According to r²SCAN, Sc₂Ti₂Ni₇Pd₅ (space group I4̄2m) ((001) biaxial strain, ε = -3%) has an electronic DOS in a window of about ±0.4 eV centered on the Fermi energy of 0.666 states/eV per atom, a strain-induced change in total energy of 19.66 meV/atom and an average of the two in-plane principal stresses (tension taken as positive) of -8.358 GPa.